Calculated properties

With r2SCAN+rVV10 with HSE06 band edges, we obtain for monoclinic InSb$_{2}$S$_{4}$Cl in #12 a p type limit above valence band of 0.79 eV and a n type limit below conduction band of 0.59 eV. Calculations on an O-site vacancy in tetragonal Ba$_{3}$GeO$_{5}$ in #140 (4c lattice site at (0, 0, 0) in reduced coordinates) with r2SCAN with HSE06 band edges (remark: further charges may be stable; The perfect crystal gains by a distortion that a defect or a carrier set off in another calculation, so it is probably unstable at 0 K, and these numbers are for the undistorted form) yield a transition level above valence band (+2/+1) of 2.74 eV, a transition level below conduction band (+2/+1) of 1.81 eV, a transition level above valence band (+1/0) of 3.95 eV and a transition level below conduction band (+1/0) of 0.60 eV. Calculations on a triclinic C$_{5}$H$_{5}$CoN$_{5}$O$_{3}$(100) slab in #2 (top layer half a layer of H, then half a layer of N, C, H, C, half a layer of C, H, C, N, O, C, half a layer of N, half a layer of H and N, from the bulk band edges) with HSE06 yield an ionization potential of 6.17 eV. With r2SCAN+U, we obtain for a monoclinic FeSbO$_{2}$F$_{2}$(11$\bar{1}$) slab in #15 (top layer F, then Sb, from the bulk band edges) an electron affinity of 4.71 eV. With r2SCAN, we obtain for a randomly mixed alloy of (Ba$_{0.357}$Sr$_{0.643}$)$_{2}$In$_{2}$O$_{5}$ in #46 a formation energy of -2.34 eV per atom. With r2SCAN, we obtain for a C–C defect pair (C$_\text{As}$–C$_\text{As}$) in CuAu-I ordered In$_{0.5}$Ga$_{0.5}$As (ordered alloy phase) a metastable transition level above valence band (+2/+1) of 0.31 eV. With r2SCAN with HSE06 band edges, we obtain for H at an interstitial site in calcium ferrite-type magnesium aluminum oxide (optimal growth conditions for forming the defect) a formation energy with Fermi level at valence band top (charge +1) of -0.92 eV, a formation energy with Fermi level at valence band top (charge 0) of 4.42 eV and a formation energy with Fermi level at valence band top (charge -1) of 8.53 eV. Calculations on Ba3NiIr2O9 in P63/mmc with r2SCAN yield a volume of 13.6 Å³ per atom. With r2SCAN, we obtain for a monoclinic RuBa$_{2}$F$_{8}$(110) slab in #12 (top layer F, then Ba) an outer atoms move out from slab middle (F) of 0.12 Å. With HSE06, we obtain for the (010) surface of Ga7AlO12 in P-1 (ending in O over Ga, O, Ga, 2 O, Ga, O, Ga, O, O and Al, from the bulk band edges) an ionization potential of 8.64 eV. With r2SCAN+rVV10 with HSE06 band edges, we obtain for Al on the Mg site in trigonal Bi$_{4}$Mg$_{5}$Ba in #164 (Wyckoff position 2d (1/3, 2/3, 0.2), most favorable growth conditions for the defect) a formation energy with Fermi level at valence band top (charge +1) of 0.07 eV and a formation energy with Fermi level at valence band top (charge 0) of 0.66 eV. Calculations on the (100) surface of IrGa3 in P42/mnm (ending in 2 Ga over 2 Ga and Ir, from the bulk band edges) with HSE06 yield an electron affinity of 4.31 eV. Calculations on H at an interstitial site in tetragonal ordered BeSn$_{0.5}$Ge$_{0.5}$P$_{2}$ in #82 (optimal growth conditions for forming the defect) with r2SCAN with HSE06 band edges yield a formation energy with Fermi level at valence band top (charge +1) of 0.98 eV, a formation energy with Fermi level at valence band top (charge 0) of 2.47 eV and a formation energy with Fermi level at valence band top (charge -1) of 3.60 eV. Calculations on a tetragonal Cd$_{2}$OSe(102) slab in #122 (top layer Cd, then Cd$_{2}$O$_{2}$Se$_{2}$) with r2SCAN yield an outer atoms move out from slab middle (Cd) of -0.45 Å. Calculations on monoclinic C$_{12}$H$_{10}$Cl$_{2}$Cu$_{2}$N$_{2}$ in #14 with r2SCAN+rVV10 yield a layer spacing in the crystal of 5.32 Å and a shortest contact between layers of 2.24 Å. Calculations on a monoclinic Ca$_{3}$Ge$_{2}$P$_{4}$(10$\bar{1}$) slab in #14 (top layer Ge, then GeP) with r2SCAN yield a tensile surface stress averaged over directions of 0.6 N/m. Calculations on Al on the Zn site in cubic ordered ZnSe$_{0.75}$S$_{0.25}$ in #215 (optimal growth conditions for forming the defect) with r2SCAN with HSE06 band edges yield a formation energy with Fermi level at valence band top (charge +1) of -1.44 eV and a formation energy with Fermi level at valence band top (charge 0) of 1.11 eV. Calculations on a tetragonal RuMnSrAs$_{2}$(101) slab in #119 (top layer Mn, then As) with r2SCAN yield a work function of 4.09 eV. Calculations on an O-site vacancy in orthorhombic Cd$_{4}$OS$_{3}$ in #31 with r2SCAN with HSE06 band edges (remark: further charges may be stable) yield a transition level above valence band (+2/0) of 0.88 eV and a transition level below conduction band (+2/0) of 0.89 eV. Calculations on a Mg-site vacancy in orthorhombic MgCa$_{4}$Si$_{2}$N$_{6}$ in #70 with r2SCAN with HSE06 band edges yield a zero phonon line (electron capture at charge -1) of 2.57 eV, a relaxation energy (electron capture at charge -1) of 0.41 eV, a mean phonon energy (electron capture at charge -1) of 62 meV, a lower bound on the Huang Rhys factor (electron capture at charge -1) of 6.6, a classical barrier to nonradiative capture (electron capture at charge -1) of 2.87 eV and an emission peak if radiative (electron capture at charge -1) of 2.16 eV. Calculations on B and Ir on each other's sites in ScIr3B4 in P63/m (charge: 0) with r2SCAN yield an energy to exchange two nearby atoms of 3.05 eV. Calculations on C on Si's site next to interstitial O in β-Si3N4 in P63/m with r2SCAN (remark: C_Si–O_i(0) can rearrange into a lower defect; C_Si–O_i can rearrange into a lower defect) yield a metastable transition level above valence band (0/-1) of 2.24 eV. Calculations on interstitial H in RbSmMo2O8 in Pbcn with r2SCAN with HSE06 band edges (remark: 4f levels left out) yield a transition level above valence band (+1/0) of 3.85 eV, a transition level below conduction band (+1/0) of 1.25 eV, a transition level above valence band (0/-1) of 4.56 eV and a transition level below conduction band (0/-1) of 0.55 eV. Calculations on an orthorhombic Ga$_{5}$Ca$_{3}$(100) slab in #63 (top layer Ga5Ca3, then Ga5Ca3) with r2SCAN yield a surface energy of 0.99 J/m².